compound & space group & functional & bulk modulus B$_0$ [GPa] \\
\hline
B6 Ca2 Co20 Cu1 & Fm$\bar{3}$m & r2SCAN & 189 \\
O8 Rb5 Sc4 & Cmmm & r2SCAN+rVV10 & 20 \\
chalcopyrite GaAs$_{0.5}$P$_{0.5}$ & I$\bar{4}$2d & r2SCAN & 80 \\
alpha-oxovanadium(IV) sulfate & P4/n & r2SCAN+U+rVV10 & 62 \\
LaNi3Ge3 & C2/m & r2SCAN & 100 \\
Co2 Ge2 Pr1 & I4/mmm & r2SCAN & 111 \\
Ir1 Zr1 & Pnma & PBEsol & 191 \\
La4 O16 Si1 V3 & P$\bar{4}$m2 & r2SCAN+U & 116 \\
BaHg3ZnTe5 & P213 & r2SCAN & 18 \\
Y5N4F2 & P-3m1 & r2SCAN+rVV10 & 143 \\
As4 Ba3 In2 & C2/c & r2SCAN+rVV10 & 41 \\
Lu3 O7 Ta1 & P$\bar{1}$ & r2SCAN & 178 \\
B1 Ni9 Y2 & P6/mmm & r2SCAN & 168 \\
ordered Cd$_{0.25}$Zn$_{0.75}$P$_2$ & C2 & r2SCAN+rVV10 & 76 \\
CaY6Mn5O18 & P1 & r2SCAN+U & 170 \\
Ge1 O8 Ti3 & C222 & r2SCAN & 200 \\
SrPbAl4O2(BO3)4 & R-3 & r2SCAN & 105 \\
B8 Co1 Cr1 & P2$_1$2$_1$2 & r2SCAN & 260 \\
NdAlO3 & R-3c & r2SCAN & 208 \\
Ag1 Au1 Ir1 Ni2 Pt2 & Cmmm & r2SCAN+rVV10 & 217 \\
K2Na & P42/mnm & r2SCAN & 4 \\
ordered In$_{0.5}$Ga$_{0.5}$Te & Cm & r2SCAN & 15 \\
Ge1 Ni8 Si12 Zn3 & I$\bar{4}$m2 & r2SCAN & 159 \\
Fe7 N2 & C222$_1$ & r2SCAN & 162 \\